According to r²SCAN, YbF2 (ytterbium difluoride) in P4_2/mnm has a σ_abs/V for a small spherical nanoparticle in water at λ = 400–700 nm of 9.2 μm²/μm³ and a σ_abs/V for a small spherical nanoparticle in water at λ = 700–1350 nm of 2.8 μm²/μm³.
At the r2SCAN+rVV10 level, SrCaMgAsP in Cmc21 shows a heat of formation of -1.29 eV/atom.
According to r²SCAN, Li2GdIO6 in R-3 has an electron DOS effective mass of 1.3 m0, an effective density of states in the conduction band at room temperature of 3.6e+19 cm⁻³, an energy of the next same-spin conduction band above the lowest conduction band of 2.91 eV, a spin splitting between the conduction band edges of 0.21 eV, a hole effective mass of 3.3 m0 and a m_h* (DOS) of 5.0 m0.
According to r²SCAN, TiNb2Rh in P4mm has a titanium 3d density of states at the Fermi energy per eV per titanium atom of 0.59, a niobium 4d density of states at the Fermi energy per eV per niobium atom of 0.59 and a rhodium 4d density of states at the Fermi energy per eV per rhodium atom of 0.52.